wurtzite gallium mononitride, boron dopant on a gallium site paired with a scandium dopant on a gallium site, charge +1, spin 1/2, about Cs symmetry, nucleus: Ga with 4 N at 1.94 to 1.95 Å, 3.49 Å from the atom with the most spin; DD-PBE0 on HSE06 geometries; ⁶⁹Ga quadrupole coupling constant 1.91 MHz; integrated spin magnetization in the atom's Voronoi volume -0.002 electrons